Simulation summary

cubic RhMn [Pm-3m, cubic] by WC -> mean density of states in a window of roughly ±0.2 eV centred on EF 0.795 states/eV per atom, mean Fermi speed 3.946 10⁵ m/s, spin polarization near EF 79.23 %, highest spin magnetic moment among all atomic sites 3.459 Bohr magnetons; vs measured: RhMn (tetragonal CuAu (L1_0) type, P4/mmm): ordered moment = 2.3 μB (for Mn, 77 K, neutron diffraction)
orthorhombic FeCu5 [Cmmm, orthorhombic] by DFT-HSE06 -> mean density of states in a window of roughly ±0.2 eV centred on EF 0.259 states/eV per atom, spin polarization near EF -10.57 %, highest spin magnetic moment among all atomic sites 3.494 Bohr magnetons
tetragonal Au4Ni3 [I4/mmm, tetragonal], -2.4% strain applied along the [100] axis by DFT-r2SCAN -> mean density of states in a window of roughly ±0.2 eV centred on EF 0.731 states/eV per atom, spin polarization near EF -28.28 %, highest spin magnetic moment among all atomic sites 0.697 Bohr magnetons
orthorhombic In3Se2S [Immm, orthorhombic], with the lattice vectors of Sc3Se2S by DFT-r2SCAN -> mean density of states in a window of roughly ±0.2 eV centred on EF 0.362 states/eV per atom
ZrIr [P4/mmm] by DFT (LDA) -> mean density of states in a window of roughly ±0.2 eV centred on EF 0.955 states/eV per atom, mean Fermi speed 4.929 10⁵ m/s, Voigt–Reuss–Hill shear modulus 51.48 GPa, VRH Young's modulus 143.7 GPa, elastic stiffness constant C11 267.3 GPa, elastic stiffness constant C12 190.2 GPa
monoclinic MnFeO3 [P21/m, monoclinic] by AM05 -> mean density of states in a window of roughly ±0.2 eV centred on EF 0.402 states/eV per atom, spin polarization near EF -97.35 %, highest spin magnetic moment among all atomic sites 3.656 Bohr magnetons
tetragonal GaFe4Hf5 [P4/mmm, tetragonal] by DFT-PBEsol -> mean density of states in a window of roughly ±0.2 eV centred on EF 0.546 states/eV per atom, highest spin magnetic moment among all atomic sites 0.651 Bohr magnetons, MAE (positive for easy axis) 0.001 meV per atom, magnetocrystalline anisotropy energy density (positive for an easy axis) 0.009 MJ/m³, μ_orb of the most magnetic element 0.010 Bohr magnetons, Voigt–Reuss–Hill shear modulus 63.54 GPa
orthorhombic Ni3Pd3Pt2 [Pmmm, orthorhombic], with the lattice vectors of Fe2Pd3Ni3 by HISS (remark: doubtful: the cell isn't fully relaxed) -> mean density of states in a window of roughly ±0.2 eV centred on EF 0.394 states/eV per atom, spin polarization near EF -28.35 %, highest spin magnetic moment among all atomic sites 1.514 Bohr magnetons
LaZnAl [P63mc] by BLYP -> mean density of states in a window of roughly ±0.2 eV centred on EF 0.219 states/eV per atom
orthorhombic GaV [Cmcm, orthorhombic] by vdW-DF3-opt2 -> mean density of states in a window of roughly ±0.2 eV centred on EF 0.589 states/eV per atom, mean Fermi speed 2.864 10⁵ m/s
tetragonal AlRh2W [P4/mmm, tetragonal], (100) plane strained biaxially by +1% by mTASK -> mean density of states in a window of roughly ±0.2 eV centred on EF 0.256 states/eV per atom, mean Fermi speed 7.155 10⁵ m/s
hexagonal MoN [P63/mmc, hexagonal], sheared by +1.5% between the [0001] and [11-20] axes by DFT-PBEsol -> mean density of states in a window of roughly ±0.2 eV centred on EF 0.382 states/eV per atom, strain energy Es 1.641 meV per atom, τ_shear 3.581 GPa
rhombohedral IrAg2Cl6 [R-3, rhombohedral] by BEEF-vdW -> mean density of states in a window of roughly ±0.2 eV centred on EF 1.099 states/eV per atom
orthorhombic NiNbSi3 [Cmmm, orthorhombic] by DFT (LDA) -> mean density of states in a window of roughly ±0.2 eV centred on EF 0.494 states/eV per atom
rhombohedral Al2Mo5C3 [R-3m, rhombohedral], with the lattice vectors of V5Al2C3 by DFT-r2SCAN -> mean density of states in a window of roughly ±0.2 eV centred on EF 0.600 states/eV per atom
hexagonal HfBe2 [P6/mmm, hexagonal] by MS0 -> mean density of states in a window of roughly ±0.2 eV centred on EF 0.518 states/eV per atom, mean Fermi speed 4.999 10⁵ m/s
HfTi2Cr2N5 [R3m], -3.6% biaxial strain in the (10-10) plane by DFT-PBEsol -> mean density of states in a window of roughly ±0.2 eV centred on EF 0.342 states/eV per atom, spin polarization near EF -14.33 %, highest spin magnetic moment among all atomic sites 1.756 Bohr magnetons, strain energy Es 42.40 meV per atom, mean in-plane stress σ∥ (positive = tensile) -21.14 GPa
monoclinic AuSrSe2 [C2/m, monoclinic] by DFT-HSE06 (remark: doubtful: the cells may differ in a second way, such as a distortion that only some of them made, so their differences needn't come from the stated change) -> mean density of states in a window of roughly ±0.2 eV centred on EF 0.721 states/eV per atom, mean Fermi speed 2.824 10⁵ m/s
body-centered cubic Ta by DFT-HSE06 -> mean density of states in a window of roughly ±0.2 eV centred on EF 1.111 states/eV per atom, mean Fermi speed 6.792 10⁵ m/s
orthorhombic PtAg2Sr [Cmcm, orthorhombic], with the lattice vectors of SrMg2Pt by DFT-r2SCAN -> mean density of states in a window of roughly ±0.2 eV centred on EF 0.322 states/eV per atom
monoclinic SnCu2Pd2 [C2/m, monoclinic], (001) biaxial strain, ε∥ = +3%, ε⊥ = 0 by DFT-PBEsol -> mean density of states in a window of roughly ±0.2 eV centred on EF 0.409 states/eV per atom, strain energy Es 25.49 meV per atom, mean in-plane stress σ∥ (positive = tensile) 8.825 GPa
tetragonal Hg4PbS5 [I4/mmm, tetragonal], at 0.5 GPa by DFT-r2SCAN -> mean density of states in a window of roughly ±0.2 eV centred on EF 0.244 states/eV per atom
rhombohedral ZnGeSe3 [R-3, rhombohedral] by DFT-PBEsol (remark: doubtful: it relaxed to a cell whose proportions differ from the given one's by over 8%) -> mean density of states in a window of roughly ±0.2 eV centred on EF 0.144 states/eV per atom
cubic ReRb3H6 [Fm-3m, cubic] by DFT-r2SCAN -> mean density of states in a window of roughly ±0.2 eV centred on EF 0.611 states/eV per atom, spin polarization near EF -100 %, highest spin magnetic moment among all atomic sites 1.926 Bohr magnetons